Simulation summary

According to PBEsol+SOC, BaSi2 (space group P6/mmm) has a density of states within about 0.4 eV of the Fermi level of 0.541 states/eV per atom.

According to TM, FePtTe4 (space group No. 10) has a density of states within about 0.4 eV of the Fermi level of 0.646 states/eV per atom, a spin polarisation near the Fermi level of -38.52 % and a largest spin moment on one atom of 0.786 μB.

According to HSE06 hybrid DFT, a neutral Si-on-Sn antisite in SnSi5CGe5 (space group No. 25) (48-atom cell) has a density of states within about 0.4 eV of the Fermi level of 0.048 states/eV per atom.

According to DFT (PBEsol), substitutional Ba on the Sr site in SrCa2Ga2 (space group No. 139) (1 in 5) has a density of states within about 0.4 eV of the Fermi level of 0.879 states/eV per atom.

According to DFT (PBEsol), substitutional Zn on the Ag site (8-fold site) in Mg5Ag4Cu (space group No. 123) (1 in 16) has a density of states within about 0.4 eV of the Fermi level of 0.273 states/eV per atom.

At the HSEsol+SOC level, substitutional Ge on the C site (site 3 of 5) in Nb2Si3C5 (space group No. 156) (1 in 20) shows a density of states within about 0.4 eV of the Fermi level of 0.257 states/eV per atom.

At the r2SCAN meta-GGA level, Ni5Cu3In4 (space group P2/m) shows a density of states within about 0.4 eV of the Fermi level of 0.502 states/eV per atom.

According to r2SCAN+SOC, Nb3Se4 (space group P63/m) has a density of states within about 0.4 eV of the Fermi level of 0.418 states/eV per atom.